Calculations on an O atom (bonded to 1 In and 2 Ga; 2.76 Å from the defect) at an O vacancy (charge +2; the missing O was bonded to 1 In and 2 Ga; nearest metals Ga at 2.1 Å, Ga at 2.2 Å, In at 2.3 Å, Ga at 3.2 Å and In at 3.5 Å) in amorphous In-Ga oxide (In:Ga = 2:1) with r2SCAN (remark: such values missed their lab check; a learned potential made the glass) yield a ¹⁷O quadrupolar coupling constant C_Q of 6.18 MHz and an EFG asymmetry parameter η of 0.31.

With r2SCAN, we obtain for an O atom (bonded to 1 In and 2 Ga; 3.15 Å from the defect) at an O vacancy holding one H (charge +1; as H on metal; the missing O was bonded to 3 Ga; nearest metals Ga at 1.8 Å, Ga at 1.9 Å, Ga at 2.2 Å, Ga at 3.6 Å and Ga at 3.8 Å) in amorphous indium-gallium oxide (1:5 In:Ga) (remark: such values missed their lab check; a learned potential made the glass) a ¹⁷O quadrupolar coupling constant C_Q of 5.43 MHz and an EFG asymmetry parameter η of 0.59.

Calculations on an O atom (bonded to 4 Zn; 3.34 Å from the defect) at an O vacancy with one H 2.2 Å away (charge -1; as H on metal; the missing O was bonded to 2 In and 1 Zn; the metals nearest to the vacant site are Zn at 1.7 Å, In at 1.7 Å, In at 1.9 Å, Zn at 3.1 Å and Zn at 3.5 Å) in amorphous indium-zinc oxide (1:1 In:Zn) with HSE06 on r2SCAN geometries (remark: such values missed their lab check; a learned potential made the glass; it may ionize in a larger cell; metals trap two of the electrons, and in HSE06 such forms are almost never as stable as charge +1) yield a ¹⁷O quadrupolar coupling constant C_Q of 1.62 MHz.

Calculations on an O atom (bonded to 1 Ga and 2 Zn; 2.67 Å from the defect) at an O vacancy holding two H (charge 0; as two H on metals; the missing O was bonded to 2 In and 1 Ga; nearest metals Ga at 1.8 Å, In at 2.1 Å, In at 2.5 Å, Ga at 3.0 Å and Zn at 3.0 Å) in amorphous mixed oxide of indium, gallium and zinc in the atomic proportions 2:3:1 with HSE06 on r2SCAN geometries (remark: such values missed their lab check; a learned potential made the glass) yield a ¹⁷O quadrupolar coupling constant C_Q of 5.99 MHz.